Simulation summary

crystal  system  theory  remark  result
H2S on 1 ML Cl-capped Ge(111) (one Cl atop each top Ge)  adsorbed as the whole molecule, 0.80 per square nanometre  rev-vdW-DF2//r2SCAN+rVV10  not checked against measurements  adsorption energy (negative if bound) -0.14 eV
acetic acid adsorbed on α-cristobalite SiO2(101) with 4.9 Si-CH3 per nm²  adsorbed as the whole molecule, 0.61 per square nanometre  r2SCAN+rVV10  not checked against measurements  adsorption energy (negative if bound) -0.50 eV
acetylacetone (enol) adsorbed on hydroxylated monoclinic HfO2(001), with 7.6 bridging OH per nm²  coverage 0.95 per nm², intact  RPBE-D3//r2SCAN+rVV10  not checked against measurements; at best metastable, as a reacted form is lower in r2SCAN+rVV10  adsorption energy (negative if bound) -0.91 eV
SiH(NMe2)3 adsorbed on a free sheet of graphene  adsorbed as the whole molecule, 0.77 per square nanometre  RPBE-D3//r2SCAN+rVV10  not checked against measurements  adsorption energy (negative if bound) -0.57 eV
MoCl5 adsorbed on Si-terminated Mo3Si(110)  -  RPBE//rev-vdW-DF2  the same calculation in rev-vdW-DF2 missed its lab check  adsorption energy E_ads (negative = bound) -2.01 eV; ΔEf (vs. Mo(s), HCl(g), H2(g)) -2.50 eV
SiH3Cl adsorbed on Si-terminated ZrSi2(021) (axes c < a < b)  -  rev-vdW-DF2  this method missed its lab check  adsorption energy E_ads (negative = bound) -0.50 eV; ΔEf (vs. SiH4(g), HCl(g), H2(g)) -1.26 eV
AcOH adsorbed on the bare AlN(10-10) surface  adsorbed as the whole molecule, 1.08 per square nanometre  RPBE-D3//r2SCAN+rVV10  not checked against measurements; at best metastable, as a reacted form is lower in r2SCAN+rVV10  adsorption energy (negative if bound) -1.88 eV
Ni(CH2CHCH2)2 adsorbed on Ni-terminated δ-Ni2Si(100) (axes b < a < c)  -  optB88-vdW//rev-vdW-DF2  the same calculation in rev-vdW-DF2 missed its lab check  adsorption energy E_ads (negative = bound) -2.72 eV; ΔEf (vs. Ni(s), CH4(g), H2(g)) 4.55 eV
CH3CHCHC(CH3)O on Al/Sc-terminated Al3Sc(111)  -  r2SCAN+rVV10//rev-vdW-DF2  the same calculation in rev-vdW-DF2 missed its lab check  adsorption energy E_ads (negative = bound) -2.39 eV; ΔEf (vs. CH4(g), H2O(g), H2(g)) 3.69 eV
H2S adsorbate on a clean TiO2(101) substrate (anatase phase)  adsorbed as the whole molecule, 0.86 per square nanometre  RPA+rSE@PBEsol//r2SCAN+rVV10  this method missed its lab check  adsorption energy (negative if bound) -0.89 eV
1,2,4-triazole adsorbed on W(110), with half a layer of O in threefold hollows (2×1)  coverage 0.88 per nm², intact  r2SCAN+rVV10  not checked against measurements; at best metastable, as a reacted form is lower in r2SCAN+rVV10  adsorption energy (negative if bound) -1.35 eV
SiCl4 adsorbed on Si-terminated NiSi2(111) precovered with 2.6 Me-amd per nm²  1.54 nm² cell, Me-amd: N,N'-dimethylacetamidinate  optB88-vdW//rev-vdW-DF2  the same calculation in rev-vdW-DF2 missed its lab check on clean surfaces  adsorption energy E_ads (negative = bound) -0.62 eV
B2H6 adsorbed on hydroxylated bixbyite Y2O3(111), with 3.1 bridging OH per nm²  coverage 0.52 per nm², intact  r2SCAN+rVV10  not checked against measurements; at best metastable, as a reacted form is lower in r2SCAN+rVV10  adsorption energy (negative if bound) -0.54 eV
SiCl3 on the hydroxylated (0001) face of alpha-phase Al2O3 bearing 15.3 bridging OH nm⁻²  adsorbed as the whole molecule, 0.73 per square nanometre  HSE06-D3//r2SCAN+rVV10  not checked against measurements; a bond of the surface opens  adsorption energy (negative if bound) -1.16 eV
C2H6/Pt(111), clean surface  adsorbed as the whole molecule, 0.94 per square nanometre  rev-vdW-DF2  the same calculation in r2SCAN+rVV10 missed its lab check  adsorption energy (negative if bound) -0.29 eV
SiH4 adsorbed on bare Si(111), with adatoms and rest atoms (2×2)  coverage 0.65 per nm², intact  ωB97M-V//r2SCAN+rVV10  the same calculation in r2SCAN+rVV10 missed its lab check  adsorption energy (negative if bound) -0.33 eV
aniline adsorbed on fluorinated monoclinic ZrO2(-111), with 18.0 F per nm²  adsorbed as the whole molecule, 0.75 per square nanometre  rev-vdW-DF2//r2SCAN+rVV10  not checked against measurements; the surface is metastable, as it has a lower form; a bond of the surface opens  adsorption energy (negative if bound) -1.19 eV
Mo(110) with adsorbed cyclo-C(CH2CH3)CH2CH2CH2CH2CH  -  RPBE//rev-vdW-DF2  the same calculation in rev-vdW-DF2 missed its lab check  adsorption energy E_ads (negative = bound) 0.23 eV; formation energy relative to CH4(g) and H2(g) 7.73 eV
1,2,4-triazole adsorbed on bare TiN(100)  adsorbed as the whole molecule, 0.86 per square nanometre  vdW-DF2  the same calculation in r2SCAN+rVV10 missed its lab check  adsorption energy (negative if bound) -0.94 eV
AlH2(dmap) adsorbed on Al-terminated θ-CuAl2(001)  dmap: 1-dimethylamino-2-propoxide  r2SCAN+rVV10//rev-vdW-DF2  the same calculation in rev-vdW-DF2 missed its lab check  adsorption energy E_ads (negative = bound) -2.53 eV; E_form (ref. Al(s), CH4(g), H2O(g), NH3(g), H2(g)) 1.77 eV
Ru(cymene)(tmm) adsorbed on Ru(0001)  cymene: p-cymene, tmm: trimethylenemethane  optB88-vdW//rev-vdW-DF2  the same calculation in rev-vdW-DF2 missed its lab check  adsorption energy E_ads (negative = bound) -1.74 eV; ΔEf (vs. Ru(s), CH4(g), H2(g)) 12.58 eV
GaMe3 adsorbed on bare amorphous InGaZnO4  coverage 0.86 per nm², intact  HSE06-D3//r2SCAN+rVV10  not checked against measurements; one small patch, and a learned potential made the glass; at best metastable, as a reacted form is lower in r2SCAN+rVV10  adsorption energy (negative if bound) -1.66 eV
SiCl4 adsorbed at the Ru/Si-terminated (110) face of CsCl-type RuSi  -  optB88-vdW//rev-vdW-DF2  the same calculation in rev-vdW-DF2 missed its lab check  adsorption energy E_ads (negative = bound) -0.51 eV; ΔEf (vs. HCl(g), SiH4(g), H2(g)) -3.77 eV
tricarbonyl(1,3-cyclohexadiene)ruthenium adsorbed on 4H-SiC(0001), with one OH on each top Si atom  coverage 1.02 per nm², intact  rev-vdW-DF2//r2SCAN+rVV10  not checked against measurements; an idealized termination  adsorption energy (negative if bound) -0.50 eV